We ran DD-RSH-CAM on Bi on Mo's site in 3R-MoS2 (space group R3m) and found that its d_min(Bi–S), q = 0 is 2.62 Å, its displacement of Bi from the lattice site in charge state 0 is 0.04 Å, its d_min(Bi–S), q = -1 is 2.62 Å, its displacement of Bi from the lattice site in charge state -1 is 0.02 Å, its d_min(Bi–S), q = -2 is 2.65 Å and its displacement of Bi from the lattice site in charge state -2 is 0.02 Å.